Simulation summary

the gas-phase ligand exchange SiH2I2 + In(CH3)3 → SiHI2CH3 + InH(CH3)2 by transition-state theory with Eckart tunneling on ωB97M-V//ωB97X-D3(BJ) (remark: not checked against measurements; part of the path wasn't followed, so the barrier may be higher) -> log10 of the ratio of reaction rate to collision rate at 100 °C in the high-pressure limit -17.5, log10 of the ratio of reaction rate to collision rate at 200 °C in the high-pressure limit -15.2, log10 of the ratio of reaction rate to collision rate at 300 °C in the high-pressure limit -13.7, log10 of the ratio of reaction rate to collision rate at 400 °C in the high-pressure limit -12.6
gas-phase reaction Hf(CH3O)3Cp + SiH3NHSiH3 → Hf(N(SiH3)2)(CH3O)2Cp + CH3OH, second reactant: a molecular model of an imide bridge; surface modeled: silicon nitride by transition-state theory with Eckart tunneling on ωB97M-V//ωB97X-D3(BJ) (remark: not checked against measurements) -> log10 of the ratio of reaction rate to collision rate at 100 °C in the high-pressure limit -10.7, log10 of the ratio of reaction rate to collision rate at 200 °C in the high-pressure limit -9.9, log10 of the ratio of reaction rate to collision rate at 300 °C in the high-pressure limit -9.3, log10 of the ratio of reaction rate to collision rate at 400 °C in the high-pressure limit -8.9
gas-phase ligand exchange MoHCp(CO)3 + AlCl3 → MoHCl(CO)3 + AlCpCl2 by transition-state theory with Eckart tunneling on ωB97M-V//ωB97X-D3(BJ) (remark: not checked against measurements; in ωB97M-V at 300 °C it's limited by the products' separation, so only an upper bound) -> log10 of the ratio of reaction rate to collision rate at 100 °C in the high-pressure limit -24.9, log10 of the ratio of reaction rate to collision rate at 200 °C in the high-pressure limit -19.2, log10 of the ratio of reaction rate to collision rate at 300 °C in the high-pressure limit -15.5, log10 of the ratio of reaction rate to collision rate at 400 °C in the high-pressure limit -13.0
gas-phase protolysis SiH(N(CH3)2)3 + CH3SH → Si(N(CH3)2)3(SCH3) + H2 by transition-state theory with Eckart tunneling on ωB97M-V//ωB97X-D3(BJ) (remark: this method missed its lab check on rates) -> log10 of the ratio of reaction rate to collision rate at 100 °C in the high-pressure limit -30.7, log10 of the ratio of reaction rate to collision rate at 200 °C in the high-pressure limit -25.5, log10 of the ratio of reaction rate to collision rate at 300 °C in the high-pressure limit -22.1, log10 of the ratio of reaction rate to collision rate at 400 °C in the high-pressure limit -19.6
the gas-phase abstraction Cu(Me-amd) + H → Cu(CH3NC(CH3)NCH2) + H2, Me-amd: N,N'-dimethylacetamidinate by transition-state theory with Eckart tunneling on ωB97M-V//ωB97X-D3(BJ) (remark: not checked against measurements; in ωB97M-V at 300 °C it's limited by collisions, so only an upper bound; overstated, as the saddle lies below the reactants) -> log10 of the ratio of reaction rate to collision rate at 100 °C in the high-pressure limit 0.0, log10 of the ratio of reaction rate to collision rate at 200 °C in the high-pressure limit 0.0, log10 of the ratio of reaction rate to collision rate at 300 °C in the high-pressure limit 0.0, log10 of the ratio of reaction rate to collision rate at 400 °C in the high-pressure limit 0.0
metathesis reaction Nb(CH3)3F2 + Al(CH3)3 → Nb(CH3)4F + Al(CH3)2F in the gas phase by transition-state theory with Eckart tunneling on ωB97M-V//ωB97X-D3(BJ) (remark: not checked against measurements) -> log10 of the ratio of reaction rate to collision rate at 100 °C in the high-pressure limit -8.2, log10 of the ratio of reaction rate to collision rate at 200 °C in the high-pressure limit -7.7, log10 of the ratio of reaction rate to collision rate at 300 °C in the high-pressure limit -7.3, log10 of the ratio of reaction rate to collision rate at 400 °C in the high-pressure limit -7.0
gas-phase ligand exchange Pt(CH3)3Cp + GeH4 → PtH(CH3)2Cp + GeH3CH3 by transition-state theory with Eckart tunneling on ωB97M-V//ωB97X-D3(BJ) (remark: not checked against measurements; part of the path wasn't followed, so the barrier may be higher) -> log10 of the ratio of reaction rate to collision rate at 100 °C in the high-pressure limit -27.9, log10 of the ratio of reaction rate to collision rate at 200 °C in the high-pressure limit -23.0, log10 of the ratio of reaction rate to collision rate at 300 °C in the high-pressure limit -19.8, log10 of the ratio of reaction rate to collision rate at 400 °C in the high-pressure limit -17.5
protolytic ligand substitution of Ti(CH3)Cl3(g) with (CH3)3CNH2(g) that produces Ti((CH3)3CNH)(CH3)Cl2(g) and releases HCl(g) by transition-state theory with Eckart tunneling on ωB97M-V//ωB97X-D3(BJ) (remark: this method missed its lab check on rates) -> log10 of the ratio of reaction rate to collision rate at 100 °C in the high-pressure limit -13.8, log10 of the ratio of reaction rate to collision rate at 200 °C in the high-pressure limit -12.1, log10 of the ratio of reaction rate to collision rate at 300 °C in the high-pressure limit -11.0, log10 of the ratio of reaction rate to collision rate at 400 °C in the high-pressure limit -10.3